Task: estimate the DFT-PBEsol result for He_i^0 in Zn3Mg4 in P6/mmm (supercell of 42 atoms).
Answer: mean density of states in a window of roughly ±0.4 eV centred on EF 0.314 states/eV per atom

Q: What does vdW-DF2 give for La3P2 in R-3m?
A: The mean density of states in a window of roughly ±0.4 eV centred on EF is 1.029 states/eV per atom.

Task: estimate the hybrid DFT (HSE06) result for SnPd5Si in P4/mmm.
Answer: mean density of states in a window of roughly ±0.4 eV centred on EF 0.159 states/eV per atom

Task: estimate the DFT-PBEsol result for S_P (next to 3 Hf and 3 Zr) in Zr3HfSb2P2 in P3m1 (site fraction 1/8).
Answer: mean density of states in a window of roughly ±0.4 eV centred on EF 0.273 states/eV per atom

Task: estimate the DFT-PBEsol result for Hf_Mo in A15 IrMo3 (8.33% Hf doping) (remark: doubtful).
Answer: mean density of states in a window of roughly ±0.4 eV centred on EF 1.079 states/eV per atom

Q: What does DFT (r2SCAN) give for Vac_Sn^0 in SnAlNi in F-43m (supercell of 24 atoms)?
A: The mean density of states in a window of roughly ±0.4 eV centred on EF is 0.386 states/eV per atom.

Q: What does HISS give for Ni_Zn in ZnAg2Mg5 in Pbam (site fraction 1/4)?
A: The mean density of states in a window of roughly ±0.4 eV centred on EF is 0.254 states/eV per atom.

Q: What does DFT-PBEsol give for WNbTa2Si8 in P2/m?
A: The mean density of states in a window of roughly ±0.4 eV centred on EF is 0.262 states/eV per atom.

Q: What does DFT (r2SCAN) give for Zn_Ga in Ga2Ba3Ge2 in Immm (site fraction 1/10)?
A: The mean density of states in a window of roughly ±0.4 eV centred on EF is 0.387 states/eV per atom.

Task: estimate the TM result for NbHf4C5 in C2/m.
Answer: mean density of states in a window of roughly ±0.4 eV centred on EF 0.211 states/eV per atom

Q: What does DFT (LDA) give for Hg substituting for Au in Mg2PdAu4Zn in P4/mmm (1 in 16)?
A: The mean density of states in a window of roughly ±0.4 eV centred on EF is 0.304 states/eV per atom.

Q: What does TM give for Vac_Mo^0 in PdMoTiZr in F-43m (supercell of 32 atoms)?
A: The mean density of states in a window of roughly ±0.4 eV centred on EF is 0.713 states/eV per atom.